- monoclinic Si (silicon) (P2_1/m), (1 0 0) slab, 14.2 Å layer with hydrogen surface passivation: revTPSS (remark: doubtful: it includes the strain energy of another functional's geometry) surface energy referenced to the bulk and molecular H2 0.060 J/m²
- BaSrCa2Sb2O (Imm2): PBEsol bulk modulus 40 GPa
- orthorhombic LiRuO3 (Pnma): LDA DOS near E_F (about ±0.4 eV) 0.653 states/eV per atom
- (0 0 1) triclinic Au8ZnAl2 surface (P-1), slab thickness = 13.2 Å: r2SCAN surface energy per unit area 0.93 J/m²
- orthorhombic BiF3 (bismuth trifluoride) (Pnma), (1 0 0) slab, slab thickness = 9.8 Å: AM05 E_vac − E_CBM 2.81 eV
- cubic ZrRuRhGa (F-43m), W at the Zr position, 1-in-8 replacement: MS-B86bl (remark: doubtful: it includes the strain energy of another functional's geometry) substitutional energy 2.66 eV
- Nb2W2Mo (Fmm2), (110) surface, 6.5 Å film: HISS vacuum work function 3.97 eV
- CsAsH2 (Cm), neutral Cs vacancy, 48-atom cell: LDA (remark: doubtful: the moment doesn't fit the electron count, so bands are partly filled on this k-mesh) computed width of the largest electronic gap close to E_F 1.639 eV, computed energy gap between occupied and unoccupied states 0.000 eV
- Ba3Au2Ge4, (001) film, about 9 Å thick (on the ordered crystal's own axes), with La for the outermost Ba: TM DOS near E_F (about ±0.2 eV) 0.794 states/eV per atom
- monoclinic Sc4FeBi (C2/c): SevenNet-l3i5 (machine-learned potential) (remark: without LO-TO splitting) top zone-centre optical mode 256 1/cm
- orthorhombic Ta5Si3 (pentatantalum trisilicide) (Fmmm), Ag at the Ta position (11-fold site), 1-in-20 replacement: r2SCAN substitutional energy 2.85 eV
- Pd2Au5Ag2 (C2/m), (001) surface, 8.1 Å film: rev-vdW-DF2 (remark: doubtful: it includes the strain energy of another functional's geometry) surface energy per unit area 1.38 J/m²